Computed values

formula	space group	system	functional	remark	result
alpha-aluminum(III) oxide	R-3c	interstitial Ta atom, charge +2, spin 1/2, about Ci symmetry, nucleus: Ta with 6 O at 2.08 to 2.11 Å and 2 Al at 2.33 Å, part of the defect and with the most spin	DD-PBE0 on HSE06 geometries	transition-metal guests' couplings missed their lab check; this charge is never the stable one; much of the isotropic part may be the PAW potential's error; the PAW potential made test molecules' isotropic parts too large; the orbital term is left out, and may be large; the isotropic part lacks core polarization	isotropic hyperfine interaction parameter for tantalum-181 -661 MHz
amorphous La2Si2O7	-	one H2O molecule	rev-vdW-DF2 on r2SCAN+rVV10 geometries	not checked against measurements; a learned potential made the glass; for the intact gas, which may also react with the glass; in some cells what the saddle joins is unconfirmed, or the barrier is only a lower bound for its path, or a lower path may be missing	activation energy for permeation, from the gas phase to the top of the easiest path through the glass (median of 5 cells) 0.93 eV
lithium and gallium co-doped ZnO, hexagonal BN-like polymorph with planarity enforced, 16.7% and 16.7% of cation sites respectively	-	stress-free, one quasi-random Zn32Li8Ga8O48 cell	LDA	not checked against measurements	lattice parameter a 3.365 Å; c lattice parameter 4.324 Å
NH* on CoSi2(111) (Si-terminated) with 9.9 N per nm² pre-adsorbed	-	1.12 nm² cell	rev-vdW-DF2	the surface itself rearranges; the layer rearranges into a higher form than its reference, and a lower one may exist; may include a further rebuilding of the surface	nearest surface Si distance from adsorbate N 1.79 Å; nearest surface Co distance from adsorbate N 2.06 Å; nitrogen–hydrogen bond length in the adsorbate 1.02 Å
amorphous In-Ga-Zn-O (In:Ga:Zn = 2:3:1)	-	nearest metal to an H on metal at interstitial H (charge -1)	r2SCAN ΔSCF	not checked against measurements; a learned potential made the glass; without the cell's charged background, about 0.2 eV higher per unit of positive charge; most sites include a lasting rearrangement of the glass; most sites probably have a lower form	Ga 2p binding energy minus its mean value in the defect-free film (averaged over 15 Ga sites) -0.20 eV; ΔE_B(Ga 2p) relative to the Ga average in the defect-free film (minimum of 15 Ga sites) -0.85 eV; XPS binding-energy shift of Ga 2p from the gallium average in the defect-free film (highest value among 15 sites where the probed atom is Ga) 0.08 eV; chemical shift of the Ga 2p binding energy with respect to its average in the defect-free film, averaged over the 7 Ga atoms bound to 3 O and 1 H -0.17 eV; chemical shift of the Ga 2p binding energy with respect to its average in the defect-free film, averaged over the 6 Ga atoms bound to 4 O and 1 H -0.12 eV
Si(111)-H surface	-	reaction GeH3(g) + H* → GeH4(g) (abstraction by a radical) at a surface Si atom, 1.15 nm² cell	r2SCAN+rVV10	this method missed its lab check on barriers; a barrierless path may exist	activation barrier from the adsorbed state 0.07 eV; transition-state energy relative to the separated reactants -0.12 eV; reverse barrier height with respect to the products in their adsorbed state 0.29 eV; energetic span δE, max(E_j − E_i) with state j after state i, desorption included 0.15 eV
Pb-alloyed RP Sr4Ti3O10 (4 Sr → Pb per 2 f.u.)	-	lowest arrangement found, stress-free, space group P1, the ideal Ruddlesden-Popper cell's axes a ≤ b	LDA	the same calculation in PBEsol on the r2SCAN+rVV10 structure missed its lab check	ion-clamped dielectric constant in the a direction 7.00; ε_∞ along b 6.56; optical permittivity ε_∞ along c 6.83
chlorine diffusion along the Σ=5 (001) twist boundary of face-centred cubic Ir	-	-	r²SCAN	this method missed its lab check; may depend on the cell's width	Cl interstitial(cy) migration barrier along [310] 2.04 eV; Cl interstitial(cy) migration barrier along [-130] 2.04 eV